First-principles data

Ir5Mn [P2/m], (10-1) facet, top layer half a layer of Mn, then Ir by r²SCAN -> specific surface energy 2.59 J/m^2
CoDy2Ge2 [C2/m], (20-1) facet, top layer Dy, then DyGe by r²SCAN -> specific surface energy 0.98 J/m^2
AlFeCo2 [P4/mmm], (100) facet, top layer half a layer of Co, then FeAl by r²SCAN -> specific surface energy 2.73 J/m^2
Mg3In [P63/mmc], (10-11) surface, ending in MgIn over 2 Mg by r²SCAN -> specific surface energy 0.72 J/m^2